Calculations on BaPd2Si (Cmcm, #63) with r2SCAN yield a wavelength (dip in reflectance) of 400 nm and a reflectance (dip in reflectance) of 39 %.
With r2SCAN, we obtain for Fe5Pt3 (Cmmm, #65) a sizes of spin moments (with spin-orbit coupling, Fe) of 3.16 μB, a sizes of spin moments (with spin-orbit coupling, Pt) of 0.40 μB and a net spin moment (with spin-orbit coupling) of 16.36 μB per formula unit.
With HSE06, we obtain for FeSn3Se (Pm-3m, #221) a computed band gap of 0.85 eV.
With r2SCAN, we obtain for CaTa2O6 (Pm-3) a field gradient Vzz (Ta) of -1.49 ×10²¹ V/m², a field gradient's asymmetry (Ta) of 0.00, a quadrupole coupling size (Ta) of 114 MHz and a highest NQR line (Ta) of 24.4 MHz.
Calculations on Y3NiIn3Ga2 (P-62m, #189) with r2SCAN yield a unscreened plasma energy of free electrons of 2.44 eV, a lowest plasmon of 13.31 eV, a plasmonic quality −ε1/ε2 at 633 nm of 0.02, a sunlight absorbed by an opaque piece of 46 %, a daylight through a 10 nm film of 24 % and a width of hyperbolic range of 0.00 eV.
With r2SCAN+rVV10, we obtain for rubidium tetrachloropalladate (Rb2PdCl4) (P4/mmm, #123) a hole mass (in the ab plane) of 31 m_e and a hole mass (along c) of 2.3 m_e.
With r2SCAN, we obtain for Cs2KAg2F7 (I4/mmm) a mean Bader basin volume (Cs) of 34.2 Å³, a mean Bader basin volume (K) of 20.0 Å³, a mean Bader basin volume (Ag) of 14.2 Å³ and a mean Bader basin volume (F) of 15.0 Å³.
Calculations on PuFe2AsN (Cmcm, #63) with r2SCAN yield a formation energy of -0.71 eV per atom.